First-principles data

wurtzite GaN in P63mc, Fe on Ga's site next to Ge on Ga's site, charge +1, spin 5/2, about Cs symmetry, nucleus: Fe with 4 N at 1.95 to 2.01 Å, part of the defect and with the most spin
functional: HSE06
remark: transition-metal guests' couplings missed their lab check; the orbital term is left out, and may be large
isotropic ⁵⁷Fe hyperfine coupling constant A_iso: -15.3 MHz
anisotropic ⁵⁷Fe hyperfine coupling constant b (A∥ = a + 2b): 0.08 MHz

Cu2O in Pn-3m, defect pair of a Na-on-Cu substitution and a Zn-on-Cu substitution, in its lowest form at each charge
functional: HSE06
remark: not checked against measurements
ε(0/-) − E_v: 1.83 eV
d(E_T − E_V)/dp, 0/-1 level: -9 meV/GPa
pressure coefficient of the (0/-1) transition level relative to the conduction band, as depth below the CBM: 33 meV/GPa

Ti3SiC2 in P63/mmc, vacancy-mediated migration of Au, on Si's site, paired with a vacancy of Si
functional: PBEsol on r²SCAN geometries
remark: the same calculation in r2SCAN missed its lab check
extrinsic diffusion activation energy (fixed vacancy concentration): 0.66 eV

W in Im-3m, Ir substituting for W at the unstable stacking fault for 1/2[11-1] slip on (112)
functional: r²SCAN
remark: not checked against measurements
segregation energy at the site closest to the fault plane (negative = bound): -1.338 eV

Si3N4(0001) (β phase, starting termination 6.0 F/nm² and 6.0 NH/nm², then N → 3 F at 2.0 sites/nm²), reaction N(surface) + 3 HF(g) → 3 F(surface) + NH3(g), 1.50 nm² cell
functional: r²SCAN+rVV10
remark: not checked against measurements; a rebuilt layer, which a real surface needn't reach
average ΔE of reaction over the coverage range from 1.3 per nm² to the present coverage: -2.68 eV

CoSi2 in Fm-3m, cleavage through a sheet of O on Si sites in the (111) plane, fluorite-type structure, 2.05 O per nm² or 1 per 4 primitive cells of the plane, neutral cell, cut between atomic planes 1.53 Å apart, with Si outermost on both sides
functional: r²SCAN
remark: r2SCAN probably overstates the clean faces' magnetism
largest site magnetic moment with the two halves moved rigidly far apart: 0.33 Bohr magnetons

amorphous mixed oxide of indium, gallium and zinc in the atomic proportions 2:3:1, O atom (bonded to 2 In and 2 Ga; to 1 In and 2 Ga without the defect; 3.63 Å from the defect) at interstitial H (charge -1; as a hydroxyl; nearest metals In at 2.3 Å, Ga at 2.5 Å, Ga at 2.6 Å, Ga at 2.7 Å and Zn at 3.0 Å)
functional: HSE06 on r²SCAN geometries
remark: such values missed their lab check; a learned potential made the glass; metals trap two of the electrons, and in HSE06 such forms are almost never as stable as charge +1; includes a lasting rearrangement of the glass
¹⁷O C_Q: 2.90 MHz

Ti2AlC in P63/mmc, Zn-on-Al substitution
functional: r²SCAN
remark: not checked against measurements
dissolution energy of Zn with elemental bulk Zn and Al as reference states: 0.72 eV

monoclinic ZrO2 in P21/c, Cl on O's site next to Ta on Zr's site, charge +1, spin 1/2, on the O site with 3 Zr at a mean 2.09 Å, about C1 symmetry, nucleus: Zr with 7 O at 2.04 to 2.25 Å, 3.34 Å from the atom with the most spin
functional: DD-PBE0 on HSE06 geometries
remark: hardly checked against measurements for such a metal; the isotropic part is numerically unsure by about 3 MHz; the isotropic part lacks core polarization
isotropic ⁹¹Zr HFCC: -12.8 MHz

amorphous mixed oxide of indium, gallium and zinc in the atomic proportions 1:2:1, defect-free
functional: LAK ΔSCF on r²SCAN geometries
remark: such values missed their lab check; a learned potential made the glass
maximum over 8 quenched samples of the change in the average O 1s minus In 3d binding-energy separation relative to crystalline In2O3: 0.31 eV
between-sample variability (1 s.d.) of the shift in the mean O 1s binding energy referenced to In 3d, for 8 quenched samples: 0.08 eV
change in the mean O 1s − Zn 2p binding-energy difference relative to crystalline ZnO, mean over 8 quenched samples: -0.24 eV
shift of the mean BE(O 1s) − BE(Zn 2p) versus crystalline ZnO, minimum over 8 quenched samples: -0.37 eV
maximum over 8 quenched samples of the change in the average O 1s minus Zn 2p binding-energy separation relative to crystalline ZnO: -0.14 eV
between-sample variability (1 s.d.) of the shift in the mean O 1s binding energy referenced to Zn 2p, for 8 quenched samples: 0.07 eV

Si(100)-(2×1), with one H on each dimer atom, etch step H2O2(g) → H2O (near the surface, with no covalent bond to it) + O (on the site's neighbour Si and a further Si), with the surface's Si-Si parted (the first reaction of H2O2 near the C-Si back bond of (*Si)2(*SiH)CH; C in place of the reacting Si atom), 1.18 nm² cell
functional: HSE06-D3(BJ)//r²SCAN+rVV10
remark: r2SCAN+rVV10 missed its lab check on barriers; another bond may react more easily
E_act (adsorbed reactants → TS): 0.85 eV
energy of the transition state with respect to the infinitely separated reactants: 0.51 eV
reverse barrier height: 5.98 eV
overall barrier height (largest energy of any state relative to any preceding state): 0.85 eV

hydroxylated (0001) surface of α-Al2O3, with 15.3 nm⁻² bridging OH, one impact of a neutral 25 eV Ar atom, incident along the normal, on a line that passes 1.44 Å from H 0.8 Å above the top and 0.95 Å from O at the top, slab at 0 K, depths below the host's highest atom, negative above it
functional: r²SCAN molecular dynamics
remark: the total energy wasn't well conserved; one trajectory, not a mean
instantaneous slab kinetic energy (t = 1.2 fs): 0.00 eV
instantaneous slab kinetic energy (t = 7.1 fs): 0.00 eV
instantaneous slab kinetic energy (t = 13 fs): 0.03 eV
instantaneous slab kinetic energy (t = 19 fs): 0.72 eV
instantaneous slab kinetic energy (t = 22.8 fs): 2.58 eV
instantaneous slab kinetic energy (t = 26.9 fs): 5.29 eV

reaction Ir(CH2CHCHCH2)(Cp)* → Ir(CH2CHCCH2)(Cp)* + H* on Ir(211) precovered with 7.7 O per nm², 1.82 nm² cell
functional: harmonic transition-state theory on rev-vdW-DF2
remark: this method missed its lab check on clean surfaces' barriers; the barrier may be too high, as the path starts above the reactants' lowest state; may be too fast, as any rise to the separated fragments isn't counted
log10 k_fwd (s⁻¹) at 200 °C: -0.6
log10 k_fwd (s⁻¹) at 300 °C: 1.7
log10 k_fwd (s⁻¹) at 400 °C: 3.4
log10 of the reactive sticking probability at 300 °C, assuming no blocking by the layer: 0.0

β-Ga2O3 in C2/m, Li on Ga's site next to Sn on Ga's site, in its lowest form at each charge
functional: HSE06
remark: the supercell may bias an open shell's anisotropy; not checked against measurements
thermodynamic transition level ε(0/-1) relative to the valence band maximum at a hydrostatic volumetric strain of -1.5%: 1.181 eV
thermodynamic transition level ε(0/-1) relative to the valence band maximum at a hydrostatic volumetric strain of +1.5%: 1.185 eV
Fermi level above E_V at which the stable charge state changes between 0 and -1, with -2% biaxial strain in the (001) plane: 1.159 eV
Fermi level above E_V at which the stable charge state changes between 0 and -1, with +2% biaxial strain in the (001) plane: 1.091 eV
defect level E(0/-1) − E_v, uniaxially stressed along [100] to -1% strain: 1.178 eV
defect level E(0/-1) − E_v, uniaxially stressed along [100] to +1% strain: 1.185 eV

the reaction Si2H6* → SiH3SiH2* + H* on Si-terminated IrSi(011) (axes b < a < c) precovered with 2.5 CH2CHCH2 per nm², 1.57 nm² cell
functional: RPBE//rev-vdW-DF2
remark: the saddle has no imaginary mode on a rigid slab; the saddle is mainly another motion than the bond's breaking; it binds differently on the clean surface
change in transition-state energy from the clean surface, with both energies relative to the gas: 0.09 eV

CH2C(CH)O* → CH2C(C)O* + H* on Al/Cu-terminated η2-CuAl(001) (axes b < c < a)
functional: optB88-vdW//rev-vdW-DF2
remark: not checked against measurements
reaction energy with each species adsorbed separately: 0.46 eV